Simulation summary

1. clean c-TaN(100) with a distorted structure, C atom (bonded to 3 H and N; one of 8 alike) of intact adsorbed Hf(NMe2)4, θ = 0.65 nm⁻²: r2SCAN+rVV10 (remark: the thin slab distorts; the surface is metastable, as it has a lower form) shortest bond length C-H 1.09 Å, longest bond length C-H 1.10 Å, bond length C-N 1.44 Å, height above the adsorbate-free surface's top heavy atom 4.9 Å
2. amorphous Ga-Zn oxide (Ga:Zn = 5:1), O atom (bonded to 3 Ga; 3.43 Å from the defect) at interstitial H (charge +1; as a hydroxyl; nearest metals Ga at 2.4 Å, Ga at 2.4 Å, Ga at 2.8 Å, Zn at 2.9 Å and Ga at 3.0 Å): LAK on r2SCAN geometries (remark: such values missed their lab check; a learned potential made the glass) quadrupole coupling C_Q of ¹⁷O 5.92 MHz
3. InGaZnO$_4$ in the amorphous state, O atom (bonded to 3 In and 1 Ga; 3.56 Å from the defect) at an O vacancy with one H 2.6 Å away (charge -1; as H on metal; the missing O was bonded to 1 In, 1 Ga and 1 Zn; the metals nearest to the vacant site are In at 1.5 Å, Ga at 1.6 Å, Ga at 2.6 Å, Ga at 3.5 Å and Ga at 3.6 Å): r2SCAN meta-GGA (remark: such values missed their lab check; a learned potential made the glass; the structure isn't a minimum in HSE06; metals trap two of the electrons, and in HSE06 such forms are almost never as stable as charge +1) quadrupole coupling C_Q of ¹⁷O -2.30 MHz, field-gradient asymmetry η 0.85
4. P21/c monoclinic phase of ZrO$_2$ with Mg dopants on 6.25% of cation sites and Ta co-dopants on 12.5%, cell and ions relaxed to zero stress, single Zr$_{26}$Ta$_4$Mg$_2$O$_{64}$ SQS cell: r2SCAN+rVV10 (remark: not checked against measurements) mean optical permittivity 4.88
5. zinc blende SiGe (F$\bar{4}$3m, No. 216), P–B defect pair (P$_{\mathrm{Si}}$–B$_{\mathrm{Ge}}$), an ordered alloy, charge 0, C3v symmetry, local vibrational mode: the 3rd highest of 5, 2-fold degenerate, in a phonon gap: PBEsol at r2SCAN's lattice (remark: its lab check passed, but had no case like this) harmonic wavenumber (64-site cell, one k-point) 318 cm-1
6. the reaction SiH4* → SiH3* + H* on Si-terminated tetragonal WSi2(112) precovered with 14.5 O per nm², 1.24 nm² cell: harmonic transition-state theory on optB88-vdW//rev-vdW-DF2 (remark: the same calculation in rev-vdW-DF2 missed its lab check on clean surfaces' barriers; the surface itself rearranges; the layer rearranges into a lower form than its reference; the layer has a lower arrangement that the search missed; the barrier may be too high, as the path starts above the reactants' lowest state; the layer rearranges into a higher form than its reference, and a lower one may exist; may include a further rebuilding of the surface) log10 of the backward rate constant in s⁻¹ (300 °C, per site at unit coverages) -7.0
7. wurtzite beryllium oxide (P6$_3$mc, No. 186), vacancy–Ca defect pair (V$_{\mathrm{Be}}$–Ca$_{\mathrm{Be}}$), in the most stable geometry along its diffusion pathway: DFT (PBEsol) (remark: a rival form or path lies close; not checked against measurements) relaxation volume (charge -2, Fermi level at the valence band top) 19.1 Å³, relaxation volume (charge -2, Fermi level at the conduction band bottom) 3.7 Å³
8. otherwise clean InP(110), reaction H* + H* → H2(g) (recombinative desorption) at two top atoms that face each other across a trough (In-H and P-H), 1.47 nm² cell: transition-state theory on ωB97M-V//r2SCAN+rVV10 (remark: r2SCAN+rVV10 missed its lab check on barriers) log10 of the rate constant of crossing the barrier in s⁻¹ (400 °C) 5.1, log10 of the rate constant of crossing the barrier in s⁻¹ (550 °C) 6.5, log10 of the rate constant of crossing the barrier in s⁻¹ (700 °C) 7.5
9. AlN (wurtzite), Si content 6.25% of cation sites, compensating cation vacancies 2.08% of cation sites, (0001) film with ε$_{xx}$ = ε$_{yy}$ = -2% in the film plane, one Al$_{44}$Si$_3$N$_{48}$ SQS supercell, all dipoles reversed together via the layered hexagonal structure: r2SCAN meta-GGA (remark: the same calculation in r2SCAN+rVV10 missed its lab check; real films switch at far lower fields) intrinsic coercive field from the path's steepest slope (forward) 44.1 MV/cm, intrinsic coercive field from the path's steepest slope (backward) 44.2 MV/cm
10. an interstitial O2 molecule in amorphous In-Ga-Zn oxide (In:Ga:Zn = 1:4:1), mean over sites beside voids: HSE06 + transition-state theory with r2SCAN prefactors (remark: a learned potential made the glass; not checked against measurements; it may sooner change its charge at most sites; a lower hop is often missed; one hop doesn't show how mobile it is) log10 of the lowest-barrier hop's rate per second (charge 0, O2 moves to another place, at 100 °C) -18.4, log10 of the lowest-barrier hop's rate per second (charge 0, O2 moves to another place, at 250 °C) -9.6, log10 of the lowest-barrier hop's rate per second (charge 0, O2 moves to another place, at 400 °C) -4.8
11. gas-phase reaction NiCl2(AsH3) → NiCl2 + AsH3: CCSD(T)//PBE0-D3(BJ) (remark: the program warned about an electronic state) bond dissociation enthalpy at 298 K 59.0 kJ/mol
12. GaN(0001) with 75% of the surface Ga atoms terminated by NH$_2$ and 25% by NH$_3$, after replacement of 5.7 NH$_2$/nm² with Br, periodic surface cell, 1.05 nm² in area: r2SCAN+rVV10 (remark: a rebuilt layer, which a real surface needn't reach; the polar slab has an unscreened field) mean Bader charge before the modification (lifted surface Ga bonded to 1 Br of the added atoms) 1.67 e, mean Bader charge after the modification (lifted surface Ga bonded to 1 Br of the added atoms) 1.66 e
13. gallium aluminum antimonide (GaAlSb$_2$) (P$\bar{4}$m2, No. 115), interstitial Cl atom (Cl$_{\mathrm{i}}$), alloy with ordered site occupancies: r2SCAN+rVV10 with HSE06 band edges (remark: a lower state may be missing) highest stable charge 1 e, lowest stable charge -1 e
14. MgO (magnesium oxide) (Fm$\bar{3}$m, No. 225), substitutional S impurity at the O site (S$_{\mathrm{O}}$), charge +1, spin 1/2, about D2h symmetry, nucleus: Mg with 5 O at 1.94 to 2.14 Å and 1 S at 2.32 Å, 2.32 Å from the atom with the most spin, mean of 4 alike: HSE06 hybrid DFT quadrupole coupling eQVzz/h of ²⁵Mg -5.33 MHz, field-gradient asymmetry η 0.16, net spin on the atom (in its Voronoi cell) 0.011 electrons, net s spin on the atom (in its PAW sphere) -0.001 electrons, net p spin on the atom (in its PAW sphere) 0.001 electrons, net d spin on the atom (in its PAW sphere) 0.002 electrons
15. anatase titanium dioxide (I4$_1$/amd, No. 141), substitutional Mg impurity at the Ti site (Mg$_{\mathrm{Ti}}$), M$_{tot}$ = 2 μ_B at q = +2, M$_{tot}$ = 1 μ_B at q = +1: HSE06 hybrid DFT (remark: the same atoms are lower as another defect; the carrier changes its orbital on the way; the host also self-traps holes; from an extrapolated curve; such barriers missed their lab check, and real ones can be far lower) classical capture barrier from the configuration-coordinate curves (hole capture at charge +1) 0.09 eV
16. amorphous In-Ga-Zn oxide (In:Ga:Zn = 2:1:3), O atom (bonded to 3 In and 1 Zn; 3.91 Å from the defect) at interstitial H (charge -1; as H on metal; nearest metals Zn at 1.6 Å, In at 1.9 Å, In at 3.1 Å, In at 3.3 Å and Zn at 3.5 Å): HSE06 on r2SCAN geometries (remark: such values missed their lab check; a learned potential made the glass; usually not the lowest form at this charge) quadrupole coupling C_Q of ¹⁷O 2.40 MHz
17. reaction Ru(C2H5)Cp(CO)2* → Ru(C2H5)Cp(CO)* + CO* on Ru(0001) precovered with 7.5 NH per nm², slab area 1.59 × 10⁻¹⁴ cm² per cell: harmonic transition-state theory on RPBE//rev-vdW-DF2 (remark: the layer has a lower arrangement that the search missed; may be too fast, as any rise to the separated fragments isn't counted; the reactant is unbound in this method, so this means little) log10 of the forward rate constant in s⁻¹ (200 °C) 9.4, log10 of the forward rate constant in s⁻¹ (300 °C) 10.0, log10 of the forward rate constant in s⁻¹ (400 °C) 10.4
18. free-standing rutile (P42/mnm) GeO$_2$(101) slab with 6 cation layers, 2×1 cell, on both faces each of 2 O replaced by 2 F, 46 Å² cell: r2SCAN+rVV10 (remark: not checked against measurements; the k-mesh can miss a band edge) ionisation energy (mean of both faces) 8.91 eV, electron affinity (mean of both faces) 6.75 eV, calculated band gap (counting any surface states) 2.15 eV
19. Ga-As bond breaking by H2O in the water-solvated Ga(OH)$_2$(H$_2$O)-AsH$_2$ cluster model of GaAs, pure-water hydrolysis, 3 explicit water molecules added: PBE0-D3(BJ)/SMD//B3LYP-D4 (remark: this method missed its lab check; in ωB97M-V/SMD it lies below a neighboring minimum, so is no barrier from that side; includes the metal's uptake of water; the metal may hold too few waters) Gibbs energy of the second transition state relative to the separated reactants (Ga-As breaks, 25 °C) 27.4 kJ/mol
20. (0001)-oriented β-Si$_3$N$_4$ with 6.0 NH$_2$ and 6.0 NH surface species per nm², band of the antisymmetric N-H stretch of weakly hydrogen-bonded NH2 bonded to Si (5 modes per cell) at the reacting site before the step N-MoF5* + NH3 → N-MoF4(NH2)* + HF (earlier: MoF6 binds at N-H and loses F as HF; one surface proton had also moved), computational cell 1.5 nm² in area: rev-vdW-DF2 (remark: such values missed their lab check in r2SCAN+rVV10) harmonic wavenumber (intensity-weighted mean) 3502 cm-1
21. Pd_4 on W(110)-(2×1)-O (0.5 ML, threefold hollow sites), lowest-energy geometry found, no chemical reaction with the support: r2SCAN+rVV10 (remark: this method missed its lab check; a larger cell may hold a lower, longer shape; rests on an intact structure that is metastable against reacting with the surface; this method wrongly makes the bulk metal magnetic) energy per atom relative to the bulk metal 0.49 eV
22. (2×1)-reconstructed diamond(100) surface, each dimer carbon bonded to a single H, etch step (*C)2(*CH)CH + CF3(g) → (*C)2(*CH)C• + CHF3(g) (CF3• taking H), simulation box with 1.01 nm² in-plane area: HSE06-D3(BJ)//r2SCAN+rVV10 (remark: this method missed its lab check on barriers; semilocal DFT tends to lower or remove radicals' barriers) activation barrier (from the adsorbed state) 0.32 eV, transition-state energy (relative to the separated reactants) 0.18 eV, reverse barrier (from the adsorbed products) 0.51 eV, overall barrier (largest rise from any state to a later one, desorption included) 0.32 eV
23. luzonite Ga3AlAs4 (P-43m), Co on Ga's site, an ordered alloy: DD-RSH-CAM (remark: a further charge may be stable; this method missed its lab check) highest stable charge 0.00 e, lowest stable charge -1 e
24. regular silicon–oxygen bond near the interface of nitrided SiO$_2$ on silicon(001), 0.9 Å into the amorphous SiO2 from interface 1, total charge 0, reaction: among the atoms of Si-O + H2O, a step that breaks O-H and forms Si-O and O-H: HSE06 hybrid DFT (remark: one path at one site in one model; not checked against measurements) energy of the final state relative to the neutral site alone and H2O in the gas 1.57 eV
25. monoclinic HfO2 (P21/c), W on Hf's site next to interstitial H, charge +1, spin 1, about C1 symmetry, nucleus: H with 1 O at 0.98 Å and 1 Hf at 2.35 Å, part of the defect, 2.57 Å from the atom with the most spin: HSE06 hybrid DFT isotropic ¹H hyperfine coupling a 9.10 MHz, axial ¹H hyperfine coupling b (A∥ = a + 2b) 4.02 MHz, net spin on the atom (in its Voronoi cell) 0.017 electrons, net s spin on the atom (in its PAW sphere) 0.004 electrons
26. monoclinic ZrO2 (P21/c), Mg on Zr's site next to Y on Zr's site, charge 0, spin 1/2, about C1 symmetry, nucleus: Y with 7 O at 2.17 to 2.40 Å, part of the defect, 3.23 Å from the atom with the most spin: r2SCAN on HSE06 geometries net spin on the atom (in its Voronoi cell) 0.003 electrons
27. amorphous In-Ga oxide (In:Ga = 1:1), In atom (neighbours O at 2.06, 2.09, 2.17, 2.17 and 2.23 Å; nearest metal In at 3.09 Å; 2.61 Å from the defect) at an O vacancy (charge +2; the missing O was bonded to 3 In and 1 Ga; nearest metals In at 2.4 Å, In at 2.4 Å, Ga at 2.5 Å, In at 2.6 Å and Ga at 3.1 Å): LAK ΔSCF on r2SCAN geometries (remark: not checked against measurements; a learned potential made the glass; includes a lasting rearrangement of the glass; without the cell's charged background, about 0.2 eV higher per unit of positive charge) core-level In 3d binding-energy shift (relative to its element's mean in the defect-free film) 0.23 eV
28. tetragonal rutile tin dioxide, Sb–Ga defect pair (Sb$_{\mathrm{Sn}}$–Ga$_{\mathrm{Sn}}$), most stable geometry for each charge state: DD-r2SCAN (remark: the pair may not be bound; the supercell may bias an open shell's anisotropy; not checked against measurements) slope of the formation energy with tensile biaxial strain in the (001) plane (charge +2, Fermi level at the valence band top) 60 meV/%, slope of the formation energy with tensile strain under uniaxial stress along [100] (charge +2, Fermi level at the valence band top) 12 meV/%
29. cubic BAs (F-43m), As on B's site next to Si on B's site, in its lowest form at each charge: HSE06 hybrid DFT (remark: not checked against measurements) change in formation energy at a hydrostatic volume change of -1.5% (charge -1, Fermi level at the valence band top) 414 meV, change in formation energy at a hydrostatic volume change of +1.5% (charge -1, Fermi level at the valence band top) -406 meV, change in formation energy at -2% biaxial strain in the (001) plane in the most favourable orientation (charge -1, Fermi level at the valence band top) 530 meV, change in formation energy at +2% biaxial strain in the (001) plane in the most favourable orientation (charge -1, Fermi level at the valence band top) -1157 meV, change in formation energy at -1% strain under uniaxial stress along [110] in the most favourable orientation (charge -1, Fermi level at the valence band top) 77 meV, change in formation energy at +1% strain under uniaxial stress along [110] in the most favourable orientation (charge -1, Fermi level at the valence band top) -288 meV
30. step cyclo[C(CH$_3$)N(CH$_3$)SiHN(CH$_3$)]* → SiHN(C(CH$_3$)(NCH$_3$))(CH$_3$)* on the Co(0001) slab: optB88-vdW//rev-vdW-DF2 (remark: not checked against measurements) reaction energy (each species adsorbed separately) -0.06 eV
31. 4H-SiC(000-1), with one H on each top C atom, after replacing 3.1 H per nm² by I, reaction H(surface) + HI(g) → I(surface) + H2(g), 0.98 nm² cell: RPBE//r2SCAN+rVV10 (remark: r2SCAN+rVV10 missed its lab check on metals; on the hexagonally stacked one of this polytype's two terraces) mean reaction energy (from zero up to this coverage) 0.73 eV, mean reaction energy (from 1.0 per nm² up to this coverage) 0.75 eV
32. a shorted capacitor of wurtzite Al0.67Sc0.33N (0001) on Mo(110) and under Ti-ended TiN(111), 8 cation planes thick, ordered alloy with zigzag chains of the rarer cation, bcc Mo and rock-salt TiN strained to fit the film, abrupt single-domain model, polarized away from the top interface: PBEsol on r2SCAN+rVV10 geometries (remark: not checked against measurements; the top electrode is strained by up to 5.6%) out-of-plane electric field in the film (negative if it opposes the polarization) 3.9 MV/cm